Calculations on the decomposition of adsorbed Si3H8 to adsorbed SiH3SiH2 and SiH3 over Co/Si-terminated CoSi(100) with 13.7 preadsorbed silicon atoms per square nanometer (cell cross-section 1.17 nm^2) with r2SCAN+rVV10//rev-vdW-DF2 (remark: not checked against measurements; the slab's lower magnetic state isn't used) yield a reaction energy (each species adsorbed separately) of -1.28 eV.

With rev-vdW-DF2, we obtain for the reaction Hf(MeCp)N* + H* → HfN* + MeCpH* on Hf/N-terminated HfN(100) (MeCpH: 1-methylcyclopentadiene) (remark: this method puts whole depositions too far uphill) a reaction energy (each species adsorbed separately) of 1.20 eV.